Calculated properties

conversion of Al(CH$_3$)* + H* to Al* + CH$_4$* over NiAl(100) with Al termination
functional: rev-vdW-DF2
remark: this method missed its lab check
ΔE‡ from the separately adsorbed reactants: 1.90 eV

reaction SiH4* + Cl* → SiH3* + HCl* on Si-terminated MnP-type RhSi(011) (axes b < a < c) precovered with 8.8 Cl per nm², supercell area of 1.58 nm²
functional: RPBE//rev-vdW-DF2
remark: DFT didn't follow the whole path
ΔE‡ from the separately adsorbed reactants: 1.59 eV
E$_a$,rev (from separately adsorbed products): 1.43 eV